Q: What does N12 give for the tetragonal Cd3Zn2S3Te2 (100) surface (I-4m2, no. 119) (t_film = 6.3 Å) (remark: doubtful: it includes the strain energy of another functional's geometry)?
A: The surface energy per unit area is 0.26 J/m2.

Q: What does r2SCAN meta-GGA give for a Co-on-Ir substitution in rhombohedral LaIrAl2 (R3m, no. 160) (1/16 substitution)?
A: The density of electronic states g(E) within roughly 0.4 eV on either side of the Fermi level is 0.645 states/eV per atom.

Task: estimate the vdW-DF2 result for monoclinic FeRuP2 (C2, no. 5).
Answer: V/N 14.1 Å^3/atom

Task: estimate the GGA-PBEsol result for the (110) surface of SrScAgSSe2 (Cmcm) (7.7 Å film).
Answer: ionization potential (IP) 4.90 eV

Task: estimate the GGA-PBEsol result for cubic TiPdZn2 (F-43m, no. 216).
Answer: E_form -0.42 eV/atom

Q: What does TM give for triclinic Hf3Sn2Se5Te5 (P1, no. 1)?
A: The density of electronic states g(E) within roughly 0.4 eV on either side of the Fermi level is 0.206 states/eV per atom.

Q: What does r2SCAN meta-GGA give for the trigonal Ti6NO (10-10) surface (P-31c, no. 163) (t_film = 8.9 Å)?
A: The density of electronic states g(E) within roughly 0.2 eV on either side of the Fermi level is 0.724 states/eV per atom.

Task: estimate the r2SCAN meta-GGA result for a Cu-on-Ag substitution in tetragonal YPtAg2 (I4/mmm, no. 139) (1/18 substitution).
Answer: density of electronic states g(E) within roughly 0.4 eV on either side of the Fermi level 0.295 states/eV per atom